(101)-oriented BaSr<sub>2</sub>In<sub>3</sub> surface (space group P4/mmm, tetragonal), 7.7-Å-thick slab
functional: r2SCAN
electron work function: 2.94 eV

Ti3Ga2N (space group P4132), (001) surface, 10.2 Å film
functional: SOGGA
electron work function: 3.74 eV

(100)-oriented PtPd<sub>5</sub> surface (space group C2/m, monoclinic), 4.5-Å-thick slab
functional: r2SCAN
electron work function: 5.32 eV

(001)-oriented MgScNi surface (space group Cmcm, orthorhombic), 5.7-Å-thick slab
functional: HSEsol
electron work function: 3.71 eV

(101)-oriented Ba<sub>5</sub>AgZn<sub>4</sub> surface (space group P4/mmm, tetragonal), 11.8-Å-thick slab
functional: HSEsol
electron work function: 2.74 eV

Ta3W2Mo3 (space group Immm), (100) surface, 4.8 Å film
functional: HSE06
electron work function: 3.71 eV

(110)-oriented PtNi<sub>4</sub> surface (space group I4/m, tetragonal), 4.0-Å-thick slab
functional: HSE06
remark: doubtful
electron work function: 4.17 eV

(11-20)-oriented AuAg<sub>3</sub>In surface (space group R3m, rhombohedral), 10.4-Å-thick slab
functional: PBEsol
electron work function: 4.26 eV

Au5Al (space group P-62m), (10-10) surface, 8.6 Å film
functional: HSE12s
remark: doubtful: the k-mesh, or the interpolation on it, may be too coarse
electron work function: 4.89 eV

Sc5CN4 (space group I4/m), (001) surface, 9.0 Å film
functional: r2SCAN
electron work function: 4.18 eV

Hf3Te (space group I-4), (110) surface, 7.9 Å film
functional: PBEsol
electron work function: 3.81 eV

(10-10)-oriented Mg<sub>3</sub>Y<sub>3</sub>Au<sub>2</sub>Ga surface (space group P-62m, hexagonal), 13.1-Å-thick slab
functional: optB88-vdW
electron work function: 3.49 eV